According to PET-MAD, harmonic, on a structure that the potential relaxed and DFT didn't, AuRuTa₂ (P4/nmm, #129) has a lowest Γ-point optical phonon frequency from a machine-learned potential (negative if imaginary) of 42 cm-1, a highest zone-centre mode wavenumber from an ML force field neglecting LO/TO splitting of 200 cm-1, a minimum phonon frequency over cell-doubling q-points with a machine-learned interatomic potential (negative values denote imaginary frequencies) of 22 cm-1, a largest imaginary phonon frequency from a machine-learning potential (given as negative, 0 if none) of 0 cm-1, a highest phonon frequency from a machine-learned interatomic potential of 228 cm-1 and a ⟨ωph⟩ (ML potential) of 123 cm-1.
At the PET-MAD, harmonic, on a structure that the potential relaxed and DFT didn't level, BaGe₂NbN₅ (R3m, #160) shows a lowest Γ-point optical phonon frequency from a machine-learned potential (negative if imaginary) of 95 cm-1, a highest zone-centre mode wavenumber from an ML force field neglecting LO/TO splitting of 922 cm-1, a minimum phonon frequency over cell-doubling q-points with a machine-learned interatomic potential (negative values denote imaginary frequencies) of 32 cm-1, a largest imaginary phonon frequency from a machine-learning potential (given as negative, 0 if none) of 0 cm-1, a highest phonon frequency from a machine-learned interatomic potential of 948 cm-1 and a ⟨ωph⟩ (ML potential) of 394 cm-1.
According to PET-MAD, harmonic, on a structure that the potential relaxed and DFT didn't, ZrPdO₃ (P1̄, #2) has a lowest Γ-point optical phonon frequency from a machine-learned potential (negative if imaginary) of 17 cm-1, a highest zone-centre mode wavenumber from an ML force field neglecting LO/TO splitting of 740 cm-1, a minimum phonon frequency over cell-doubling q-points with a machine-learned interatomic potential (negative values denote imaginary frequencies) of 8 cm-1, a largest imaginary phonon frequency from a machine-learning potential (given as negative, 0 if none) of 0 cm-1, a highest phonon frequency from a machine-learned interatomic potential of 740 cm-1 and a ⟨ωph⟩ (ML potential) of 361 cm-1.
At the PET-OMat, harmonic, on a structure that the potential relaxed and DFT didn't level, PdFe₅ (P4/nmm, #129) shows a lowest Γ-point optical phonon frequency from a machine-learned potential (negative if imaginary) of 58 cm-1, a highest zone-centre mode wavenumber from an ML force field neglecting LO/TO splitting of 290 cm-1, a minimum phonon frequency over cell-doubling q-points with a machine-learned interatomic potential (negative values denote imaginary frequencies) of 29 cm-1, a largest imaginary phonon frequency from a machine-learning potential (given as negative, 0 if none) of 0 cm-1, a highest phonon frequency from a machine-learned interatomic potential of 303 cm-1 and a ⟨ωph⟩ (ML potential) of 200 cm-1.
At the PET-OMat, harmonic, on a structure that the potential relaxed and DFT didn't level, TiFeBa₃N₄ (C2/c, #15) shows a lowest Γ-point optical phonon frequency from a machine-learned potential (negative if imaginary) of 27 cm-1, a highest zone-centre mode wavenumber from an ML force field neglecting LO/TO splitting of 821 cm-1, a minimum phonon frequency over cell-doubling q-points with a machine-learned interatomic potential (negative values denote imaginary frequencies) of 14 cm-1, a largest imaginary phonon frequency from a machine-learning potential (given as negative, 0 if none) of 0 cm-1, a highest phonon frequency from a machine-learned interatomic potential of 822 cm-1 and a ⟨ωph⟩ (ML potential) of 271 cm-1.
At the PET-MAD, harmonic, on a structure that the potential relaxed and DFT didn't level, AlCd₄PTe₄ (P2₁, #4) shows a lowest Γ-point optical phonon frequency from a machine-learned potential (negative if imaginary) of 11 cm-1, a highest zone-centre mode wavenumber from an ML force field neglecting LO/TO splitting of 456 cm-1, a minimum phonon frequency over cell-doubling q-points with a machine-learned interatomic potential (negative values denote imaginary frequencies) of 5 cm-1, a largest imaginary phonon frequency from a machine-learning potential (given as negative, 0 if none) of 0 cm-1, a highest phonon frequency from a machine-learned interatomic potential of 470 cm-1 and a ⟨ωph⟩ (ML potential) of 137 cm-1.
At the PET-MAD, harmonic, on a structure that the potential relaxed and DFT didn't level, AuInHfO5 (P1) shows a lowest Γ-point optical phonon frequency from a machine-learned potential (negative if imaginary) of 63 cm-1, a highest zone-centre mode wavenumber from an ML force field neglecting LO/TO splitting of 731 cm-1, a minimum phonon frequency over cell-doubling q-points with a machine-learned interatomic potential (negative values denote imaginary frequencies) of 20 cm-1, a largest imaginary phonon frequency from a machine-learning potential (given as negative, 0 if none) of 0 cm-1, a highest phonon frequency from a machine-learned interatomic potential of 807 cm-1 and a ⟨ωph⟩ (ML potential) of 344 cm-1.
According to PET-OMat, harmonic, on a structure that the potential relaxed and DFT didn't, Au₂Mn₂Te (P4/nmm, #129) has a lowest Γ-point optical phonon frequency from a machine-learned potential (negative if imaginary) of -7 cm-1, a highest zone-centre mode wavenumber from an ML force field neglecting LO/TO splitting of 204 cm-1, a minimum phonon frequency over cell-doubling q-points with a machine-learned interatomic potential (negative values denote imaginary frequencies) of -7 cm-1 and a highest phonon frequency from a machine-learned interatomic potential of 212 cm-1.